Computed values

We ran DFT (r2SCAN) on Ba<sub>2</sub>MgS<sub>2</sub>Te(101) in Pnma and found that its surface formation energy is 0.47 J m⁻². We ran DFT (r2SCAN) on C<sub>2</sub>CeSi(301) in I-42d and found that its surface formation energy is 1.45 J m⁻². When the (20-25) face of ZrTi<sub>2</sub>Mn<sub>3</sub> intermetallic in R3m is calculated with DFT (r2SCAN), the surface formation energy is 1.97 J m⁻². We ran DFT (r2SCAN) on the (116) face of MnIrAl intermetallic in I4/mmm and found that its surface formation energy is 1.85 J m⁻². We ran DFT (r2SCAN) on the (011) surface of ZnGe4(NH3)2S9 in I212121 (remark: may be polar) and found that its surface formation energy is 0.13 J m⁻². When the (001) surface of SrNi5 in Pnma is calculated with DFT (r2SCAN), the surface formation energy is 1.41 J m⁻². We ran DFT (r2SCAN) on the (103) surface of Fe5BeB2 in I4/mcm and found that its surface formation energy is 2.87 J m⁻². When the (111) face of Y<sub>2</sub>Rh<sub>3</sub>AuHg<sub>2</sub> intermetallic in Pmmm is calculated with r2SCAN+rVV10, the surface formation energy is 1.64 J m⁻². When the (100) surface of SrSeS2 in P-421m is calculated with r2SCAN+rVV10, the surface formation energy is 0.54 J m⁻². We ran r2SCAN+rVV10 on the (20-25) surface of ZrNbMn4 in R3m and found that its surface formation energy is 2.48 J m⁻². We ran r2SCAN+rVV10 on chalcopyrite cadmium germanium diarsenide(102) in I-42d and found that its surface formation energy is 0.72 J m⁻². We ran DFT (r2SCAN) on the (001) face of iron manganese germanide (Fe<sub>2</sub>MnGe) in P4/mmm and found that its surface formation energy is 1.88 J m⁻². When the (112) face of molybdenum manganese boride (Mo<sub>2</sub>MnB<sub>4</sub>) in Immm is calculated with DFT (r2SCAN), the surface formation energy is 2.10 J m⁻². We ran r2SCAN+D4 on As<sub>2</sub>Sb<sub>2</sub>Se<sub>3</sub>(10-17) in R-3m and found that its surface formation energy is 0.41 J m⁻². We ran DFT (r2SCAN) on the (105) face of Ti<sub>3</sub>W<sub>5</sub>Co<sub>2</sub> intermetallic in P4/mmm and found that its surface formation energy is 2.83 J m⁻². We ran DFT (r2SCAN) on the (101) surface of LiBa3RuNb4O15 in P-1 (remark: may be polar) and found that its surface formation energy is 0.90 J m⁻².